When tetragonal Sc2ZrP2 (space group P4/mbm) is calculated with r2SCAN, the wavelength of the reflectance dip is 440 nm and the R_min at the reflectivity dip is 39 %. We ran r2SCAN+rVV10 on hexagonal Ca5Sb3 (space group P6_3/mcm) and found that its wavelength of the reflectance dip is 450 nm and its R_min at the reflectivity dip is 39 %.